Ag2Al in Cm, neutral Al-on-Ag antisite (AlAg) (site 4 of 4), cell size N_atoms = 36 | DFT-PBEsol | N(E) within ~0.4 eV of EF: 0.272 states/eV per atom
MgPt5As in P4/mmm | DFT-PBEsol | N(E) within ~0.4 eV of EF: 0.438 states/eV per atom
A15 Ta3Au, In atom occupying an Au lattice site (InAu), 1 in every 8 substituted | DFT-r2SCAN | N(E) within ~0.4 eV of EF: 1.025 states/eV per atom
Mn5Co6Si in Immm | DFT-PBEsol | N(E) within ~0.4 eV of EF: 0.650 states/eV per atom | spin polarisation near the Fermi level: 74.76 % | isotropic shear modulus μ (Hill approximation): 121.7 GPa | polycrystalline Young's modulus (Hill): 310.3 GPa | largest local magnetic moment (spin contribution): 2.787 μB | Poisson's ratio νH in the Hill approximation: 0.275
ordered Ta0.5Nb0.5Mo in Pmmm, neutral Ta-on-Mo antisite (TaMo) (next to 4 Mo and 4 Nb), cell size N_atoms = 32 | DFT-PBEsol | N(E) within ~0.4 eV of EF: 0.733 states/eV per atom
MoSi3C4 in P1, neutral C vacancy (VC) (site 2 of 4), cell size N_atoms = 32 | DFT-HSE06 (remark: doubtful: the cells may differ in a second way, such as a distortion that only some of them made, so their differences needn't come from the stated change) | N(E) within ~0.4 eV of EF: 0.113 states/eV per atom
ordered MgW0.5Mo0.5O3 in R3 | DFT-PBEsol | N(E) within ~0.4 eV of EF: 0.399 states/eV per atom | spin polarisation near the Fermi level: -28.53 % | largest local magnetic moment (spin contribution): 1.309 μB
Ta2W2S3Se5 in Pm, neutral Ta vacancy (site 1 of 2), 24-atom cell | r²SCAN+SOC | N(E) within ~0.4 eV of EF: 0.238 states/eV per atom
AgInSe2 in R-3m, Si substituting for Ag, 1 in 7 | HISS (remark: doubtful: the cell isn't fully relaxed) | N(E) within ~0.4 eV of EF: 0.111 states/eV per atom
Zr6PdIn in Pm-3 | DFT-r2SCAN | N(E) within ~0.4 eV of EF: 1.015 states/eV per atom
Ru4CoAu4 in I4/mmm | HSEsol | N(E) within ~0.4 eV of EF: 0.500 states/eV per atom | spin polarisation near the Fermi level: 6.25 % | largest local magnetic moment (spin contribution): 2.507 μB
La3Ir2 in R-3 | HISS | N(E) within ~0.4 eV of EF: 0.628 states/eV per atom
MgFe6Ge6 in P6/mmm, neutral Ge vacancy (site 2 of 3), 39-atom cell | DFT (LDA) | N(E) within ~0.4 eV of EF: 0.710 states/eV per atom | spin polarisation near the Fermi level: -27.80 % | total spin moment ms of the cell: 34.45 μB | largest local magnetic moment (spin contribution): 2.159 μB
Sr2Ag5Zn5 in Pmmm, Ba substituting for Sr (next to 10 Ag and 8 Zn), 1 in 4 | DFT-PBEsol | N(E) within ~0.4 eV of EF: 0.438 states/eV per atom
plutonium trichloride (PuCl3) in P63/m, neutral He interstitial (He(i)), cell size N_atoms = 24 | r²SCAN+SOC (remark: doubtful) | N(E) within ~0.4 eV of EF: 0.670 states/eV per atom
ScGaAl in P-6m2, Zn substituting for Ga, 1 in 12 | HISS | N(E) within ~0.4 eV of EF: 0.272 states/eV per atom
ruthenium dinitride (RuN2) in Pnnm, Cl atom occupying a N lattice site (ClN), 1 in every 16 substituted | DFT-r2SCAN | N(E) within ~0.4 eV of EF: 0.397 states/eV per atom
TiCoNiCu in F-43m, Pt atom occupying a Ni lattice site (PtNi), 1 in every 8 substituted | vdW-DF-C09 | N(E) within ~0.4 eV of EF: 0.610 states/eV per atom
Ti2Co in I4/mcm, neutral Co vacancy (VCo), cell size N_atoms = 24 | DFT-r2SCAN | N(E) within ~0.4 eV of EF: 1.323 states/eV per atom
SrMg2InGe in I4mm | r²SCAN+rVV10 | N(E) within ~0.4 eV of EF: 0.251 states/eV per atom
Si5C in P-4m2, Ge substituting for C, 1 in 8 | DFT-PBEsol | N(E) within ~0.4 eV of EF: 0.068 states/eV per atom
ordered Ta0.5Nb0.5Pd3 in P-6m2 | LAK | N(E) within ~0.4 eV of EF: 0.507 states/eV per atom | mixing energy relative to NbPd3 and TaPd3 in the P63/mmc structure: -1.301 meV atom⁻¹
Nb2Sn2S7Se in P3m1 | HSE06+D3(BJ) | N(E) within ~0.4 eV of EF: 0.280 states/eV per atom
MgWPd6 in P4/mmm, neutral Mg-on-W antisite (MgW), cell size N_atoms = 32 | r²SCAN-L | N(E) within ~0.4 eV of EF: 0.566 states/eV per atom
CaAu2Al in Cmcm | DFT-PBEsol | N(E) within ~0.4 eV of EF: 0.378 states/eV per atom
PdNi7Ge2Si6 in Pm, neutral Ni vacancy (VNi) (next to 2 Ni, 2 Pd and 6 Si), cell size N_atoms = 32 | SG4 | N(E) within ~0.4 eV of EF: 0.315 states/eV per atom
BaTeSe2 in P4mm, Y atom occupying a Ba lattice site (YBa), 1 in every 8 substituted | DFT-HSE06 (remark: doubtful: the average over energy may be far from the value at the Fermi level itself, and can even change the other way) | N(E) within ~0.4 eV of EF: 0.169 states/eV per atom
Ge9S9AsSe8, two-dimensional crystal, distant dopant pair | DFT (LDA) | N(E) within ~0.4 eV of EF: 0.071 states/eV per atom
La2NiCu3Si4 in P-4m2 | HISS | N(E) within ~0.4 eV of EF: 0.260 states/eV per atom
gamma-molybdenum monocarbide, Ta atom occupying a Mo lattice site (TaMo), 1 in every 18 substituted | DFT-r2SCAN | N(E) within ~0.4 eV of EF: 0.237 states/eV per atom
Y2Ni3TiGe4 in P-4m2, Pd atom occupying a Ni lattice site (PdNi) (8-fold site), 1 in every 12 substituted | DFT-PBEsol | N(E) within ~0.4 eV of EF: 0.508 states/eV per atom
magnetite (iron(II,III) oxide) in Fd-3m, Br atom occupying an O lattice site (BrO), 1 in every 16 substituted | DFT-PBEsol (remark: doubtful: the cells may be in different spin or electronic states, so their differences needn't come from the stated change) | N(E) within ~0.4 eV of EF: 0.841 states/eV per atom | spin polarisation near the Fermi level: -58.65 % | total spin moment ms of the cell: 38.61 μB | largest local magnetic moment (spin contribution): 3.672 μB